Simulation summary

When B4CrV (Immm, no. 71) is calculated with r²SCAN, the partial DOS of V 3d states at EF per eV and V atom is 1.19, the partial DOS of Cr 3d states at EF per eV and Cr atom is 0.84 and the partial DOS of B 2p states at EF per eV and B atom is 0.084.

When Sc8NiAu2 (C2/m) is calculated with r²SCAN, the magnetic moment is 0.18 Bohr magnetons per atom.